{"compound": "gaseous ZrCl(OH)3", "system": "name: chlorotrihydroxozirconium", "method": "CCSD(T)//ωB97X-D3(BJ)", "remark": "not checked against measurements; a structure keeps a stray imaginary mode", "adiabatic ionization energy [eV]": 10.59}
{"compound": "gaseous ZrI3", "system": "name: zirconium triiodide", "method": "ωB97M-V//ωB97X-D3(BJ)", "remark": "not checked against measurements", "adiabatic ionization energy [eV]": 7.55}
{"compound": "gaseous MoCl4(NHMe2)", "system": "name: tetrachloro(dimethylamine)molybdenum", "method": "ωB97M-V//ωB97X-D3(BJ)", "remark": "not checked against measurements", "adiabatic ionization energy [eV]": 8.36}
{"compound": "gaseous PHF2", "system": "name: difluorophosphine", "method": "CCSD(T)//ωB97X-D3(BJ)", "remark": "not checked against measurements", "adiabatic ionization energy [eV]": 10.34}
{"compound": "gaseous Ti(NMe2)", "system": "name: (dimethylamido)titanium", "method": "r²SCAN-D4//ωB97X-D3(BJ)", "remark": "not checked against measurements; a ground state's spin is unsure", "adiabatic ionization energy [eV]": 5.86, "vertical electron affinity [eV]": 0.45, "adiabatic electron affinity [eV]": 0.48}
{"compound": "gaseous WO2(NH2)2", "system": "name: diamidodioxotungsten", "method": "B2GP-PLYP-D3(BJ)//ωB97X-D3(BJ)", "remark": "not checked against measurements", "adiabatic ionization energy [eV]": 9.77, "adiabatic electron affinity [eV]": 0.48, "anion vertical detachment energy [eV]": 1.86}
{"compound": "gaseous LaCp3", "system": "name: tris(cyclopentadienyl)lanthanum", "method": "ωB97M-V//ωB97X-D3(BJ)", "remark": "not checked against measurements", "adiabatic ionization energy [eV]": 7.48, "vertical electron affinity [eV]": 0.16, "adiabatic electron affinity [eV]": 0.37, "anion vertical detachment energy [eV]": 0.29}
{"compound": "gaseous Ir(CO)(PMe3)", "system": "name: carbonyl(trimethylphosphine)iridium", "method": "B2GP-PLYP-D3(BJ)//ωB97X-D3(BJ)", "remark": "not checked against measurements; includes a large, rough spin-orbit shift", "adiabatic ionization energy [eV]": 6.67, "vertical electron affinity [eV]": 0.75, "adiabatic electron affinity [eV]": 1.22}
{"compound": "gaseous MnI3", "system": "name: manganese triiodide", "method": "r²SCAN-D4//ωB97X-D3(BJ)", "remark": "not checked against measurements", "adiabatic ionization energy (the cation is rearranged) [eV]": 8.66, "adiabatic electron affinity [eV]": 4.31}
{"compound": "gaseous SiHBr", "system": "name: bromosilylene", "method": "r²SCAN-D4//ωB97X-D3(BJ)", "adiabatic ionization energy [eV]": 8.76}
{"compound": "gaseous AsFBr2", "system": "name: dibromofluoroarsine", "method": "ωB97M-V//ωB97X-D3(BJ)", "remark": "not checked against measurements", "adiabatic ionization energy [eV]": 10.29, "vertical electron affinity [eV]": 0.30, "adiabatic electron affinity [eV]": 1.84, "anion vertical detachment energy [eV]": 3.91}
{"compound": "gaseous Os(OH)", "system": "name: hydroxoosmium", "method": "ωB97M-V//ωB97X-D3(BJ)", "remark": "not checked against measurements", "adiabatic ionization energy [eV]": 8.37, "vertical electron affinity [eV]": 0.85, "adiabatic electron affinity [eV]": 1.07, "anion vertical detachment energy [eV]": 1.38}